Calculated properties

crystal	case	theory	remark	transition level above valence band of Si (0/-2) [eV]
O interstitial near the Si(001) interface with HfO2	0.6 Å into the Si from interface 1, the upper (001) face of Si against HfO2, bonded to 2 Si at charge 0, bonded to 1 Hf + 1 Si at charge -2	TASK	one site in one model; one charge is only metastable; not converged with the cell's size; its depth differs with its charge; the same calculation in HSE06 missed its lab check	2.13